DFT results

PBEsol predicts that monoclinic AlV$_{3}$O$_{6}$ [#8] has a formation energy of -2.48 eV/atom. HSE06 gives Ca3ScTi2O9 [P-3m1] a formation energy of -3.03 eV/atom. PET-OMat-S (machine-learned potential) predicts that Ta7NbN8 [P-6m2] has a formation energy of -1.10 eV/atom. PBEsol predicts that monoclinic LaSbP$_{2}$ [#8] has a formation energy of -0.77 eV/atom. LDA gives trigonal Mg$_{2}$SiO$_{4}$ [#164] a formation energy of -3.16 eV/atom. As measured, Mg2SiO4 (Pnma) has a formation enthalpy of -2174 kJ/mol (298 K). r2SCAN+rVV10 predicts that monoclinic InGa$_{7}$P$_{5}$As$_{3}$ [#8] has a formation energy of -0.46 eV/atom. PBEsol predicts that tetragonal Ni$_{8}$Te [#139] (remark: doubtful: two programs disagree under PBEsol) has a formation energy of 0.00 eV/atom. r2SCAN predicts that Hf6CrSn2 [P-62m] has a formation energy of -0.23 eV/atom.